Simulation summary

Crystal  Case  Functional  Remark  Core-level Hf 4f7/2 binding energy (from the vacuum level of the adsorbate-free surface, calibrated to one measured line) [eV]
HfO2(-111) (monoclinic, clean surface)  surface Hf atom (bonded to 6 O, and to O of the adsorbate; 0.9 Å below the adsorbate-free surface's top heavy atom; one of 2 alike) beside intact adsorbed CoCp(CO)2, surface concentration Γ = 0.76 nm⁻²  PBEsol ΔSCF on r²SCAN+rVV10 geometries  its lab check passed, but had no case like this; its calibration, in a metal, may not carry over; less sure, as electrons probably drifted into a level that the hole pulls down; less sure for a transition metal in a compound  21.27